First-principles data

WMoO4 in Cm, at 1.5 GPa
functional: LDA
directional harmonic mean hole mass ⟨1/mh*⟩⁻¹: 0.398 m_e

Y3GaN4 in No. 215
functional: r2SCANh
calculated minimum vertical band gap: 1.456 eV

AlGa2InS6 in No. 146
functional: PBE+D3(BJ)
volume per atom: 18.8 Å³/atom

HgCd4S5 in No. 44, +1% biaxial strain in the (001) plane
functional: GGA-PBEsol
cell parameter a: 4.171 angstrom
lattice parameter b: 20.83 angstrom
c-axis length: 5.742 angstrom
theoretical density: 5.396 g/cm3
mean nearest-neighbour distance: 2.528 angstrom
minimum distance from S to its nearest neighbors: 2.524 angstrom
experiment: unstrained HgCd4S5 (phase not stated): density 5.492 g/cm³ (orthorhombic, calculated from X-ray cell)

Zintl phase TlNa
functional: MS2
density of states within about 0.2 eV of the Fermi energy: 0.367 states/eV per atom
average vF: 6.760 10⁵ m/s

AlInO3 in No. 167
functional: MACE-MPA-0+D3(BJ) (machine-learned potential)
volume per atom: 10.0 Å³/atom

Mo4S7Se in No. 6
functional: GLLB-SC
calculated band gap: 1.18 eV

Al3NAsSb in No. 156
functional: PET-OMat-S (machine-learned potential)
volume per atom: 20.5 Å³/atom

Al3Ni9C in No. 123, -1.2% biaxial strain in the (001) plane
functional: GGA-PBE
remark: doubtful: the average over energy may be far from the value at the Fermi level itself, and can even change the other way
density of states within about 0.4 eV of the Fermi energy: 0.644 states/eV per atom

CdZn2HgSe2Te2 in Cmm2
functional: r²SCAN
formation energy: -0.54 eV/atom

L21 InCu2Lu
functional: GGA-PBE
cell parameter a: 6.572 angstrom
theoretical density: 9.754 g/cm3
mean nearest-neighbour distance: 2.846 angstrom
minimum distance from In to its nearest neighbors: 2.846 angstrom
longest In bond length in the first coordination shell: 2.846 angstrom
experiment: a = 6.509 Å (MnCu2Al type)

CSi2O6 in C2
functional: MACE-MPA-0 (machine-learned potential)
wavenumber of the lowest-lying optical phonon at the Brillouin zone centre (negative if imaginary): 132.5 cm⁻¹